DFT results

formula  space group  theory  result
GeP4S7  P-3m1  r2SCAN+rVV10  volume 18.2 Å³/atom
ZrCo3  Pm-3m  SevenNet-l3i5 (machine-learned potential)  bulk modulus 180 GPa